Simulation summary

With PBEsol on HSE06 geometries, we obtain for the Cl_O-La_Zr complex in m-ZrO2 (charge -1, spin 1/2, on the O site with 3 Zr at a mean 2.09 Å, about C1 symmetry, nucleus: Zr with 7 O at 2.05 to 2.28 Å, 5.57 Å from the atom with the most spin) (remark: not checked against measurements) a quadrupole coupling eQVzz/h of ⁹¹Zr of -25.3 MHz.
Calculations on the Sc_Hf-H_i complex in ordered Hf0.5Zr0.5O2 (Pc, No. 7) (polar orthorhombic phase, Hf and Zr in alternate (001) planes, charge -1, spin 1/2, about C1 symmetry, nucleus: Zr with 7 O at 2.06 to 2.30 Å, with the most spin) with HSE06 hybrid DFT (remark: not checked against measurements; this charge is never the stable one) yield a quadrupole coupling eQVzz/h of ⁹¹Zr of 29.6 MHz and a field-gradient asymmetry η of 0.31.